(100) monoclinic GaIn₅As₂Sb₄ surface (C2), slab thickness = 20.1 Å by r²SCAN+D3(BJ)-ATM → specific surface energy 0.5 J/m²
(001) tetragonal In₂Ca₄O surface (I4₁/amd), slab thickness = 20.5 Å by vdW-DF-cx (remark: doubtful: it includes the strain energy of another functional's geometry) → specific surface energy 0.9 J/m²
(101) tetragonal Ga₄CuY₅ surface (P4/mmm), slab thickness = 13.7 Å by DFT-r2SCAN → specific surface energy 1.3 J/m²
Co2GaGe2 (P-3m1), (0001) surface, 14.1 Å film by r²SCAN+rVV10 (remark: doubtful: it includes the strain energy of another functional's geometry) → specific surface energy 1.4 J/m²
La2CoSi (R3m), (11-20) surface, 10.1 Å film by DFT-HSE06 (remark: doubtful: it includes the strain energy of another functional's geometry) → specific surface energy 0.9 J/m²
(010) orthorhombic CrV₁₁ surface (Cmmm), slab thickness = 18.8 Å by SOGGA (remark: doubtful: it includes the strain energy of another functional's geometry) → specific surface energy 2.8 J/m²
SrAgAl2Si (Imm2), (100) surface, 4.2 Å film by HISS+SOC (remark: doubtful: it includes the strain energy of another functional's geometry) → specific surface energy 1.0 J/m²
(112̄0) rhombohedral CuAg₂Co surface (R3m), slab thickness = 6.8 Å by EAM (force field) → specific surface energy 1.3 J/m²
Fe3PdNi6 (P21/m), (001) surface, 8.2 Å film by EAM (force field) → specific surface energy 1.9 J/m²
(100) monoclinic MnCaCsCl₆ surface (C2), slab thickness = 10.4 Å by r²SCAN+rVV10 (remark: doubtful: it includes the strain energy of another functional's geometry) → specific surface energy 0.2 J/m²
(100) tetragonal ZnCu₂Sr₂O₂Se₂ surface (I4/mmm), slab thickness = 8.1 Å by PET-MAD-S 1.6+D3(BJ) (machine-learned potential) → specific surface energy 1.1 J/m²
Sc3HfSn2C2 (P3m1), (11-20) surface, 5.0 Å film by optB88-vdW (remark: doubtful: it includes the strain energy of another functional's geometry) → specific surface energy 1.9 J/m²
(100) tetragonal Cu₃CoTi₄ surface (I4mm), slab thickness = 6.4 Å by DFT-HSE06 (remark: doubtful: it includes the strain energy of another functional's geometry) → specific surface energy 1.9 J/m²
(001) orthorhombic CrYO₃ surface, slab thickness = 7.8 Å by PBEsol+U (remark: not the ground state; doubtful: it includes the strain energy of another functional's geometry) → specific surface energy 1.8 J/m²
(112̄0) hexagonal GaZnMg surface (P6̄m2), slab thickness = 8.7 Å by DFT-r2SCAN → specific surface energy 0.9 J/m²
SrN6 (Fddd), (010) surface, 14.4 Å film by TPSS (remark: doubtful: it includes the strain energy of another functional's geometry) → specific surface energy 0.3 J/m²
Ba6Sr2Pd (Fm-3m), (111) surface, 7.2 Å film by SevenNet-l3i5 (machine-learned potential) → specific surface energy 0.0 J/m²
(100) tetragonal Y₂Ge₃N₄O₃ surface (P4̄2₁m), slab thickness = 7.8 Å by HSEsol (remark: doubtful: it includes the strain energy of another functional's geometry) → specific surface energy 2.1 J/m²
(101) tetragonal Au₃Ca₂Sr surface (P4/mmm), slab thickness = 13.8 Å by r²SCAN+SOC → specific surface energy 0.9 J/m²
(001) monoclinic AgBa₄Ge surface (C2/c), slab thickness = 9.2 Å by r²SCAN+SOC (remark: doubtful: it includes the strain energy of another functional's geometry) → specific surface energy 0.4 J/m²
(112̄0) 2H-CuYO₂ surface (P6₃/mmc), slab thickness = 8.8 Å by HISS (remark: doubtful: it includes the strain energy of another functional's geometry) → specific surface energy 1.1 J/m²
(0001) hexagonal Ga₃Cu₃Rh surface (P6₃/m), slab thickness = 4.1 Å by DFT-r2SCAN → specific surface energy 1.2 J/m²
(112̄0) rhombohedral TiSrF₆ surface (R3̄m), slab thickness = 10.7 Å by DFT-PBEsol → specific surface energy 0.1 J/m²
(110) tetragonal Mo₄Ta₅ surface (I4/mmm), slab thickness = 20.4 Å by DFT-r2SCAN → specific surface energy 2.8 J/m²
(100) tetragonal CoYSi surface (P4/nmm), slab thickness = 3.9 Å by DFT-PBEsol → specific surface energy 1.8 J/m²
Ba2Bi (I4/mmm), (100) surface, 7.8 Å film by PET-OMat-S (machine-learned potential) → specific surface energy 0.3 J/m²
(001) tetragonal NbScGe surface (I4/mmm), slab thickness = 7.4 Å by DFT-HSE06 (remark: doubtful: it includes the strain energy of another functional's geometry) → specific surface energy 1.0 J/m²
(010) monoclinic InScLa₂O₆ surface (P2₁/c), slab thickness = 11.3 Å by MACE-MPA-0 (machine-learned potential) → specific surface energy 1.1 J/m²
(110) monoclinic FeF₂ surface (C2/m), slab thickness = 9.2 Å by DFT-r2SCAN (remark: not the ground state; doubtful: it includes the strain energy of another functional's geometry) → specific surface energy 0.4 J/m²
(101̄0) hexagonal Ag₇Au₂ surface (P6̄2m), slab thickness = 13.7 Å by EAM (force field) → specific surface energy 1.0 J/m²
(110) cubic IrYCa surface (F4̄3m), slab thickness = 21.4 Å by vdW-DF-cx (remark: doubtful: it includes the strain energy of another functional's geometry) → specific surface energy 1.2 J/m²
(101) tetragonal Li₆S₂Se surface (I4/mmm), slab thickness = 15.8 Å by PET-OMat-S (machine-learned potential) → specific surface energy 0.4 J/m²